DFT results

* amorphous Al2O3 between Mo(110) electrodes with 6.2 more O per nm², O atom (bonded to 3 Al at 1.77 to 2.07 Å; 1.7 Å from the defect's centre; 3.1 Å into the amorphous Al2O3 from the electrode's outer plane) at an O vacancy (3.9 Å into the amorphous Al2O3 from the electrode's outer plane) in a stack: r2SCAN (remark: one small model of the interface; the stack has a lower, rebuilt form; includes a wider rearrangement of the stack) Bader atomic charge Q_B(O) in the electronic ground state -1.72 e, number of electrons gained by the core-ionized atom in bands within ~1 eV of E_F 0.00
* TiIrGe (Pnma), r2SCAN structure, axes b < a < c: PBEsol areal ballistic conductance for transport normal to the (111) plane 0.416 ×10¹⁵ S/m²
* bare W(110) versus amorphous Si3N4 with 4.3 NH2 and 4.3 NH per nm², initial uptake of tetrakis(dimethylamido)hafnium after the inhibitor CF3COOH (100 Pa; a layer with a one-molecule gap in each cell wherever it stays), precursor at 10 Pa: transition-state theory on rev-vdW-DF2//r2SCAN+rVV10 (no better than guessing on published processes) (remark: this method missed its lab check on sticking probabilities; first steps on ideal surfaces, not a film's selectivity; one patch of a glass that a learned potential made; the slab has a lower form; this approach missed its lab check on selectivity; uptake on Si3N4 is rough; uptake on W(110) is rough) log10 of the uptake rate ratio of W(110) to Si3N4 at 150 °C 12.8, log10 of the uptake rate ratio of W(110) to Si3N4 at 250 °C 12.0, log10 of the uptake rate ratio of W(110) to Si3N4 at 350 °C 10.3
* Ge(100)-(2×1), with one H on each dimer atom, etch step (*Ge)2(*GeH)GeH + HCl(g) → (*Ge)(*GeH)GeHCl + *GeH (HCl breaking the Ge-Ge back bond), 1.28 nm² cell: r2SCAN+rVV10 (remark: this method missed its lab check on barriers; a lower path may exist) barrier height ΔE‡ above the adsorbed pre-reaction complex 1.38 eV, ΔE_TS vs. isolated reactants 1.17 eV, backward activation energy E_a,b 1.04 eV, overall reaction barrier, taken as the greatest climb from any state to one after it 1.38 eV
* β-gallium(III) oxide (C2/m, monoclinic), fluorine incorporated on the oxygen sublattice, O_3c site (2 oct. Ga nearest neighbors), charge +1 e, defect conc. 1E20/cm³, w/o free-carrier scattering, directional avg.: r2SCAN + T-matrix and Boltzmann transport (remark: this method missed its lab check on dopants that give free carriers; the defect's scattering is probably a little low; probably a little high, from the phonon mesh) relative decrease in lattice thermal conductivity κ_L at room temperature 5.8 %, thermal resistivity increment ΔW (300 K) 3.3 m K/kW
* amorphous AlN, one He atom: r2SCAN+rVV10 (remark: not checked against measurements; a learned potential made the glass) dissolution energy at the most favourable site (referenced to the free gas, negative for binding, 5-cell median) 0.55 eV, solution energy E_sol including ZPE at the lowest-energy site (vs. the free gas, negative = bound, median of 5 cells) 0.62 eV
* amorphous In-Ga oxide (In:Ga = 3:1), O atom (bonded to 2 In and 1 Ga; 1.57 Å from the defect) at an O vacancy (charge +2; the missing O was bonded to 1 In and 2 Ga; nearest metals Ga at 2.1 Å, In at 2.3 Å, Ga at 2.8 Å, In at 3.4 Å and Ga at 3.4 Å): r2SCAN (remark: such values missed their lab check; a learned potential made the glass; includes a lasting rearrangement of the glass) C_Q(¹⁷O) 5.39 MHz, asymmetry parameter η of the electric field gradient tensor 0.42
* ruthenium (P63/mmc, hexagonal), C_i–C_i defect pair, supercell of 96 sites, pair distance 3.51 Å, 1 shared host neighbour, each C with 6 neighbouring Ru: PBEsol on rescaled r2SCAN geometries (remark: not checked against measurements; may not be converged with the cell's size) binding energy E_b (positive values indicate an attractive interaction) -0.085 eV
* reaction N2* → 2 N* on Ru/Si-terminated CsCl-type RuSi(110): harmonic transition-state theory on optB88-vdW//rev-vdW-DF2 (remark: the same calculation in rev-vdW-DF2 missed its lab check on barriers; a much lower path may exist) log₁₀ of the forward rate constant k_f (s⁻¹) at 200 °C -15.2, log₁₀ of the forward rate constant k_f (s⁻¹) at 300 °C -10.5, log₁₀ of the forward rate constant k_f (s⁻¹) at 400 °C -7.3, log10 of the backward rate constant in site⁻¹ s⁻¹ at 300 °C and unit coverages -6.1, common logarithm of the reaction probability per molecule striking the surface from the gas at 300 °C -21.7
* α-cristobalite SiO2(101) with single silanols (one OH per surface Si) at 4.9 per nm², reaction O-H* + B(OEt)3 → O-B(OEt)2* + EtOH (first ligand exchange), 1.63 nm² surface cell: rev-vdW-DF2//r2SCAN+rVV10 (remark: not checked against measurements) E_ads before reaction (negative = bound) -0.96 eV, E_rxn (separated products vs. separated reactants) -0.30 eV, best-site reaction energy including product desorption, from separated reactants to separated products (best of the sites found) -0.45 eV, pre-desorption reaction energy, from separated reactants to adsorbed products -0.84 eV, desorption energy of the gaseous product 0.54 eV
* diamond cubic silicon (Fd-3m, cubic), gold–hydrogen defect pair (Au(Si)–H(i)), charge -1, spin 1/2, about C1 symmetry, nucleus: Si with 3 Si at 2.32 to 2.35 Å, 1 Au at 2.45 Å and 1 H at 2.62 Å, with the most spin: DD-PBE0 on HSE06 geometries site spin magnetisation (Voronoi-cell integration) 0.193 electrons
* a-In–Ga–Zn–O with cation ratio In:Ga:Zn = 2:1:1, In atom (neighbours O at 2.06, 2.13, 2.19, 2.26 and 2.34 Å; nearest metal In at 3.04 Å; 2.49 Å from the defect) at an O vacancy (charge +1; the missing O was bonded to 4 In; nearest metals In at 1.9 Å, In at 2.3 Å, In at 2.5 Å, In at 2.7 Å and In at 3.6 Å): LAK on r2SCAN geometries (remark: a learned potential made the glass; this form is never the stable one in HSE06) N_s↑ − N_s↓ in the atom's PAW sphere 0.004 electrons, p-orbital spin population in the atom's PAW sphere 0.004 electrons, d-orbital spin population in the atom's PAW sphere 0.003 electrons